DFT results

CoNbGe (space group P4/nmm) by r2SCAN+rVV10 → formation energy -0.42 eV per atom
TiWSi<sub>3</sub>C<sub>5</sub> (space group P3m1), -2.4% uniaxial strain parallel to [11-20] by r2SCAN+D3(BJ)-ATM+SOC (remark: doubtful: the cells may differ in a second way, such as a distortion that only some of them made, so their differences needn't come from the stated change) → density of states within about 0.2 eV of the Fermi level 0.225 states/eV per atom, energy relative to the unstrained cell 4.913 meV/atom, uniaxial stress, positive in tension -7.771 GPa
InPd<sub>2</sub>Pt (space group P4/mmm) by WC → density of states within about 0.2 eV of the Fermi level 0.789 states/eV per atom, mean Fermi velocity 3.648 10⁵ m/s
Pt<sub>2</sub>TiS<sub>3</sub>Se<sub>3</sub> (space group P3m1), ε<sub>biax</sub> = -4.5% in the (0001) plane, all other strains zero by TM → density of states within about 0.2 eV of the Fermi level 0.135 states/eV per atom
Pt<sub>2</sub>RbKCs<sub>2</sub>C<sub>4</sub> (space group Cm) by N12 → volume 27.3 Å³ per atom
magnesium sulphide (space group P4<sub>2</sub>/mnm), keeping the MgSe lattice by GW (G₀W₀@r2SCAN) → calculated band gap 4.73 eV
Ga3AlPAs3 (space group P3m1), -1% biaxial strain in the (0001) plane by r2SCAN+D4 → volume 21.5 Å³ per atom
Ag<sub>2</sub>CaAs<sub>2</sub> (space group P-3m1) by AM05 (remark: doubtful: it includes the strain energy of another functional's geometry) → formation energy -0.30 eV per atom